Task: estimate the WC result for the point defect N_O in LiNbO2 (P63/mmc) (1 in every 16 substituted) (remark: doubtful: it includes the strain energy of another functional's geometry).
Answer: substitution energy E_sub 3.0 eV

Q: What does r²SCAN give for the point defect Sn_Si (next to 4 Co, 2 Ni and 2 Si) in CoNiSi2 (Pmc21) (1 in every 16 substituted)?
A: The substitution energy E_sub is 1.6 eV.